First-principles data

r²SCAN+rVV10 predicts that Pa(BH4)4 in I-42m (species: H2, start: crystal) has a first-stage gravimetric H2 release capacity of 5.55 %.
r2SCAN gives CoSr2H5 in I4mm, no. 107 a first-stage gravimetric H2 release capacity of 0.42 %.